a-In–Ga–Zn–O with cation ratio In:Ga:Zn = 10:1:1, O atom (bonded to 4 In at 2.11 to 2.31 Å), defect-free, melt-quenched sample 1 by r2SCAN (remark: such values missed their lab check; a learned potential made the glass) -> ¹⁷O QCC (C_Q) 1.83 MHz, η (EFG) 0.58
amorphous SiCN:H dielectric whose H atomic fraction is 39% (represented by Si36N22C28H54), reaction Si-N + HBr → Si-Br + H-N of one molecule with one Si-N bond, at a single typical bond 1.76 Å long, where the attacked Si has 1 Si–H, 1 Si–N and 2 Si–C bonds and the leaving N has 3 N–Si bonds, the reacting one at 106° and 117° to the others by PBE0-D3(BJ) on r2SCAN+rVV10 geometries (remark: barely checked against measurements; the glass is a bond-switching model; probably about 0.2 eV too low, to judge by coupled cluster on molecules; the highest of 2 saddles) -> transition state energy E_TS (referenced to the free gas and pristine glass) 0.25 eV
a-SiO2 terminated by OH at an areal density of 4.1 nm⁻², band of the O-H stretch of OH bonded to Si (2 modes per cell) at the reacting site before the step O-H* + SiMe3Cl → O-SiMe3* + HCl, in-plane cell area of 1.5 nm² by r2SCAN+rVV10 (remark: one small patch, and a learned potential made the glass) -> mean internuclear distance r of the bonds taking part in the stretch 0.960 angstrom, Cartesian spring constant between the bonded atoms along the internuclear axis 50.7 eV/Å²
CuAl2 [I4/mcm, #140], F_i diffusion, F in 2-fold Al coordination at the rate-determining saddle point for three-dimensional diffusion by r2SCAN (remark: rough, from a coarse k-mesh) -> trace of the relaxation volume tensor 14.4 Å^3
Al(111) slab, initially bare, with F surface coverage of 7.3 atoms per square nanometre, reaction HF(g) → F(surface) + 1/2 H2(g), surface area of 0.83 nm² per cell by rev-vdW-DF2//r2SCAN+rVV10 (remark: r2SCAN+rVV10 missed its lab check; a rebuilt layer, which a real surface needn't reach) -> mean reaction energy between zero coverage and this coverage -1.69 eV
Si(100)-p(2×2) (clean, buckled dimers), C atom (bonded to 3 H and C; one of 2 alike) of intact adsorbed acetylacetone (enol), coverage 0.85 × 10¹⁴ cm⁻² by HSE06 ΔSCF on r2SCAN+rVV10 geometries (remark: not checked against measurements; at best metastable, as a reacted form is lower) -> C 1s BE shift from Hacac vapor (reference atom: C bonded to 3 H and C, heavy-neighbor distance 1.49 Å) -1.54 eV
amorphous Si3N4 with 4.3 NH2 and 4.3 NH per nm², HfCl4 adsorbed on a full inhibitor layer of acetic acid (bound by AcOH + NH2* → C2H3O2* + NH3; 4.3 per nm²), less one molecule per cell,, 1.16 nm² cell by rev-vdW-DF2//r2SCAN+rVV10 (remark: not checked against measurements; one patch of a glass that a learned potential made; the slab has a lower form) -> adsorption energy of the intact molecule, negative when bound -1.77 eV
O on N's site in a stack of amorphous HfO2 between TiN(001) electrodes, 4.2 Å inside the electrode from interface 1, at a site bonded to 6 Ti, 8.6×10¹³ per cm² by HSE06 (remark: one site in one model) -> Bader effective charge of the O atom (negative = electrons gained) -1.49 e
SF6/H:4H-SiC(0001), with each top-layer Si bonded to a single H, undissociated, 1.02 molecules/nm² by r2SCAN+rVV10 (remark: not checked against measurements) -> adsorption energy (negative if bound) -0.17 eV
Si0.5Ge0.5(100)-(2×1), with one H on each dimer atom, after adsorbing 2.4 HF per nm², removal of one surface atom as GeH2(g), 1.23 nm² cell by HSE06//r2SCAN+rVV10 (remark: not checked against measurements; a rebuilt layer, which a real surface needn't reach; an upper bound; one random arrangement of the alloy) -> E_removal (easiest site found, any ligands from the surface) 2.83 eV
o-HfO2 [Pca21, #29], F at the O position adjacent to F at the O position, most stable configuration of each charge state by r2SCAN (remark: the pair may not be bound; not checked against measurements) -> E(0/2+) - E_VBM 4.40 eV, pressure coefficient of the (+2/0) charge transition level with respect to the valence band edge 2 meV/GPa, ∂(E_CBM − ε(+2/0))/∂P 9 meV/GPa
bare monoclinic ZrO2(-111), surface O atom (bonded to 2 Zr, and to Si of the adsorbate; 0.1 Å above the adsorbate-free surface's top heavy atom) beside reacted SiH4 (split into SiH3 (on O) and H (on Zr)), coverage 0.75 per nm² by r2SCAN on r2SCAN+rVV10 geometries (remark: other products may be lower) -> Bader atomic charge q(O) in the electronic ground state -1.50 e, final-state Bader charge of O, including the core-hole charge -0.90 e
Ti [P63/mmc, #194], Sn_Ti at the (0001) I2 stacking fault by PBEsol on r2SCAN geometries (remark: not checked against measurements) -> segregation energy at the site closest to the fault plane (negative = bound) -0.387 eV
removal of CO from gaseous IrH(CO)4 to leave IrH(CO)3 by PBE0-D3(BJ)//ωB97X-D3(BJ) (remark: not checked against measurements) -> bond cleavage energy at 0 K 1.34 eV
HCl adsorbed on Mo(110) with an Cl precoverage of 5.3 nm⁻², in-plane cell area 1.12 nm² by RPBE//rev-vdW-DF2 (remark: the same calculation in rev-vdW-DF2 missed its lab check on clean surfaces; an adsorbed state may be short-lived) -> adsorption energy E_ads (negative = bound) 0.27 eV, adsorption energy penalty vs. the clean surface (positive = weaker binding) 0.21 eV
product complex of the gas-phase protolysis Rh(CH2CHCH2)3 + (CH3)3CNH2 → Rh((CH3)3CNH)(CH2CHCH2)2 + CH3CHCH2, spin multiplicity 1 by r2SCAN-D4//ωB97X-D3(BJ) (remark: not checked against measurements) -> relative enthalpy ΔH at 298 K (isolated reactants taken as zero) 47.5 kJ/mol